Crystal  Space group  Functional  Remark  net magnetization [μB per atom]
Li2Sr3Bi3  Cmcm  r2SCAN+rVV10  the magnetic order is undecided  0.10